La5SnBi4 (I4/m) | r2SCAN+rVV10 (remark: metallic, and in good metals electrons carry most of the heat) | bulk modulus divided by modulus of rigidity 2.19 | vl 3.33 km/s | shear sound velocity 1.78 km/s | mean acoustic wave velocity 1.98 km/s | Debye temperature θD 179 K | minimum lattice thermal conductivity 0.35 W m⁻¹ K⁻¹
orthorhombic TlIn4Br5 (Immm) | HSE06 hybrid DFT | theoretical bandgap 1.7 eV
trigonal NaCaCuF6 (P-31c) | r2SCAN meta-GGA | nearest-neighbour Cu–F distance 1.89 Å | nearest-neighbour Ca–F distance 2.26 Å | nearest-neighbour Na–F distance 2.33 Å
orthorhombic Rb2Ta3S6 (Cmc21) | r2SCAN meta-GGA | mean atomic volume 22 Å³ per atom
trigonal RbMnPuCl6 (P-31c) | r2SCAN+U | magnitude of the Mn spin magnetic moment with spin-orbit coupling 4.51 μ_B | magnitude of the Pu spin magnetic moment with spin-orbit coupling 4.56 μ_B
ZrPd8In2 (C2/m) | r2SCAN meta-GGA | optical reflectivity R at 450 nm 57 % | optical reflectivity R at 550 nm 55 % | optical reflectivity R at 633 nm 56 % | optical reflectivity R at 650 nm 56 %
monoclinic Rb2PbCd2Se4 (C2/m) | r2SCAN+rVV10 | electron band mass 0.45 mₑ
hexagonal Mg2Zr3Rh3 (P63/mcm) | r2SCAN meta-GGA | optical reflectivity R at 450 nm 56 % | optical reflectivity R at 550 nm 58 % | optical reflectivity R at 633 nm 59 % | optical reflectivity R at 650 nm 59 %